First-principles data

Crystal	Symmetry	System	Functional	Remark	Result
VNbO4	Imm2, no. 44	N substitutional on O (N_{O}) (next to 1 Nb and 1 V), 25% N	DFT-r2SCAN	-	density of states within about 0.4 eV of the Fermi energy 0.129 states/eV per atom; spin polarisation near the Fermi level 96.75 %; total magnetization of the cell 1 μB; maximum atom-resolved spin moment 0.703 μB
Sb2AsS2	C2/m, no. 12	-	rSCAN	doubtful: the average over energy may be far from the value at the Fermi level itself, and can even change the other way	density of states within about 0.4 eV of the Fermi energy 0.014 states/eV per atom